First-principles data

Formula, Case, Method, Remark, Reaction energy ΔE of the surface conversion [eV]
bare wz-ZnO(10-10), "reaction Zn* + TaCl5(g) → [1 Ta in Zn's place, with 3 Cl adsorbed]* + ZnCl2(g) at a top Zn atom (originally bonded to 3 O), 1.34 nm² slab cell", RPBE//r²SCAN+rVV10, not checked against measurements, -3.32
"Ga2O3(010) (β phase, bare surface)", "reaction Ga* + BBr3(g) → [1 B in Ga's place]* + GaBr3(g) at a top Ga atom (originally bonded to 3 O), 1.37 nm² slab cell", r²SCAN+rVV10, "not checked against measurements; the surface is metastable, as it has a lower form", -3.02
clean (0001) face of hexagonal-phase La2O3, "reaction La* + SiCl4(g) → [1 Si in La's place, with 1 Cl adsorbed]* + LaCl3(g) at a top La atom (originally bonded to 6 O), 1.20 nm² slab cell", r²SCAN+rVV10, not checked against measurements, -1.33
pristine monoclinic ZrO2(-111), "reaction Zr* + 2 BF3(g) → [2 B in Zr's place, with 2 F adsorbed]* + ZrF4(g) at a top Zr atom (originally bonded to 6 O), 1.33 nm² slab cell", rev-vdW-DF2//r²SCAN+rVV10, not checked against measurements, -2.03
bare rutile-phase SnO2(110) slab, "reaction Sn* + ZrCl4(g) → [1 Zr in Sn's place]* + SnCl4(g) at a top Sn atom (originally bonded to 5 O), 1.29 nm² slab cell", rev-vdW-DF2//r²SCAN+rVV10, not checked against measurements; sensitive to the slab's thickness, -0.97
clean (111) surface of Cu2O, "reaction Cu* + BCl3(g) → [1 B in Cu's place, with 2 Cl adsorbed]* + CuCl(g) at a top Cu atom (originally bonded to 1 O), 1.24 nm² slab cell", RPBE//r²SCAN+rVV10, not checked against measurements; a state may be metastable; its electronic state is in doubt, -1.24
adsorbate-free In2O3(111) (bixbyite), "reaction In* + TiF4(g) → [1 Ti in In's place, with 1 F adsorbed]* + InF3(g) at a top In atom (originally bonded to 5 O), 1.78 nm² slab cell", HSE06-D3(BJ)//r²SCAN+rVV10, not checked against measurements, 1.45
clean (100) surface of NiO, "reaction Ni* + NbCl5(g) → [1 Nb in Ni's place, with 3 Cl adsorbed]* + NiCl2(g) at a top Ni atom (originally bonded to 5 O), 1.38 nm² slab cell", rev-vdW-DF2//r²SCAN+rVV10, not checked against measurements, -2.30
bare MgO(100), "reaction Mg* + SiCl4(g) → [1 Si in Mg's place, with 2 Cl adsorbed]* + MgCl2(g) at a top Mg atom (originally bonded to 5 O), 1.41 nm² cell", ωB97M-V//r²SCAN+rVV10, not checked against measurements, -0.52
bare (0001) surface of α-Al2O3, "reaction Al* + BCl3(g) → [1 B in Al's place]* + AlCl3(g) at a top Al atom (originally bonded to 3 O), 1.37 nm² slab cell", rev-vdW-DF2//r²SCAN+rVV10, not checked against measurements, -1.66
bare rutile TiO2(110), "reaction Ti* + 2 BF3(g) → [2 B in Ti's place, with 2 F adsorbed]* + TiF4(g) at a top Ti atom (originally bonded to 5 O), 1.15 nm² cell", ωB97M-V//r²SCAN+rVV10, not checked against measurements; sensitive to the slab's thickness; the new atom lies far from the old one's site, -1.29
pristine monoclinic HfO2(-111), "reaction Hf* + 2 Al(CH3)3(g) → [2 Al in Hf's place, with 2 CH3 adsorbed]* + Hf(CH3)4(g) at a top Hf atom (originally bonded to 6 O), 1.31 nm² slab cell", HSE06-D3(BJ)//r²SCAN+rVV10, not checked against measurements; a state may be metastable, -0.52
clean (100) surface of CaO, "reaction Ca* + B(CH3)3(g) → [1 B in Ca's place, with 1 CH3 adsorbed]* + Ca(CH3)2(g) at a top Ca atom (originally bonded to 5 O), 1.37 nm² slab cell", RPBE//r²SCAN+rVV10, not checked against measurements, 4.00
bare bixbyite Y2O3(111), "reaction Y* + WF6(g) → [1 W in Y's place, with 3 F adsorbed]* + YF3(g) at a top Y atom (originally bonded to 5 O), 1.94 nm² cell", RPBE//r²SCAN+rVV10, not checked against measurements, -4.77
clean (100) surface of MnO, "reaction Mn* + Zn(CH3)2(g) → [1 Zn in Mn's place]* + Mn(CH3)2(g) at a top Mn atom (originally bonded to 5 O), 1.35 nm² slab cell", ωB97M-V//r²SCAN+rVV10, not checked against measurements, 2.23
clean (111) surface of CuO, "reaction Cu* + Al(CH3)3(g) → [1 Al in Cu's place, with 1 CH3 adsorbed]* + Cu(CH3)2(g) at a top Cu atom (originally bonded to 3 O), 1.39 nm² slab cell", HSE06-D3(BJ)//r²SCAN+rVV10, not checked against measurements; a state may be metastable; electrons also move or pair; r2SCAN+rVV10 distorts this crystal's cell, -1.30